Simulation summary

Within HSE06 hybrid DFT, Na2CeTiS4 (space group P2/m) is found to have a calculated smallest valence-to-conduction band separation at the same k-point of 2.01 eV.

Within HSE06 hybrid DFT, triclinic C₈H₁₉NO₈ (space group P1̄) is found to have a calculated smallest valence-to-conduction band separation at the same k-point of 6.55 eV and a calculated electronic band gap Eg with SOC included of 6.55 eV.

orthorhombic Rb₃Ca₂Br₃Cl₄ (space group Immm) was studied in HSE06 hybrid DFT, where its calculated smallest valence-to-conduction band separation at the same k-point equals 5.91 eV and its calculated electronic band gap Eg with SOC included equals 5.64 eV.

Within HSE06 hybrid DFT, rhombohedral Tl₃Ce₃HfS₈ (space group R3̄m) is found to have a calculated smallest valence-to-conduction band separation at the same k-point of 1.97 eV.

orthorhombic RbNa₂LiF₄ (space group Cmcm) was studied in HSE06 hybrid DFT, where its calculated smallest valence-to-conduction band separation at the same k-point equals 8.49 eV and its calculated electronic band gap Eg with SOC included equals 8.47 eV.

Within HSE06 hybrid DFT, Sr3Cu2Cd2Sb4 (space group P-3m1) is found to have a calculated smallest valence-to-conduction band separation at the same k-point of 0.94 eV, a calculated electronic band gap Eg with SOC included of 0.48 eV and a calculated min. direct gap (incl. SOC) of 0.75 eV.

orthorhombic Na₃GaAs₂ (space group Ibam) was studied in HSE06 hybrid DFT, where its calculated smallest valence-to-conduction band separation at the same k-point equals 1.47 eV and its calculated electronic band gap Eg with SOC included equals 1.40 eV.

Na3(SeO4)F (space group P-43m) was studied in HSE06 hybrid DFT, where its calculated smallest valence-to-conduction band separation at the same k-point equals 6.44 eV and its calculated electronic band gap Eg with SOC included equals 6.21 eV.